thortveitite-type Mg2As2O7(1 1 0) slab in C2/m, 10.2 Å film; HSE06@PBE; calculated E_g^dir: 5.457 eV